Calculated properties

wurtzite BeO in P6$_3$mc, platinum replacing beryllium (PtBe), substituted fraction x = 1/18 by WC → total spin moment m$_s$ of the cell 2 Bohr magnetons, largest local spin magnetic moment μ$_{spin}$ 0.865 Bohr magnetons
Ta$_2$NbVN$_4$ in P$\bar{6}$m2, iron replacing vanadium (Fe$_{V}$), substituted fraction x = 1/4 by r2SCAN+rVV10 (remark: doubtful: the moment doesn't fit the electron count, so bands are partly filled on this k-mesh) → total spin moment m$_s$ of the cell 2.875 Bohr magnetons, largest local spin magnetic moment μ$_{spin}$ 3.185 Bohr magnetons
D88 Ti$_5$Si$_3$, chromium replacing titanium (CrTi) (15-fold site), substituted fraction x = 1/20 by HSE12s (remark: doubtful) → total spin moment m$_s$ of the cell 2.643 Bohr magnetons
AgBC$_4$N$_4$ in P$\bar{4}$3m, yttrium replacing silver (YAg), substituted fraction x = 1/4 by optB88-vdW → total spin moment m$_s$ of the cell 1.999 Bohr magnetons, largest local spin magnetic moment μ$_{spin}$ 0.524 Bohr magnetons
Ra$_2$YOsO$_6$ in Fm$\bar{3}$m, barium replacing radium (BaRa), substituted fraction x = 1/8 by MS0 (remark: not the ground state) → total spin moment m$_s$ of the cell 12 Bohr magnetons, largest local spin magnetic moment μ$_{spin}$ 2.071 Bohr magnetons
ScAuOSe in P2$_1$, neutral gold vacancy defect (VAu) (2-fold site), 32 atoms per supercell by TASK (remark: doubtful) → total spin moment m$_s$ of the cell 0.333 Bohr magnetons, largest local spin magnetic moment μ$_{spin}$ 0.089 Bohr magnetons
BaAuSb in P6$_3$/mmc, yttrium replacing barium (YBa), substituted fraction x = 1/8 by r2SCAN (remark: doubtful) → total spin moment m$_s$ of the cell 0.000 Bohr magnetons, largest local spin magnetic moment μ$_{spin}$ 0.000 Bohr magnetons
Mn3WO6 in R-3, neutral W vacancy (site 2 of 2), 40-atom cell by PBEsol (remark: not the ground state) → total spin moment m$_s$ of the cell 53.99 Bohr magnetons, largest local spin magnetic moment μ$_{spin}$ 3.985 Bohr magnetons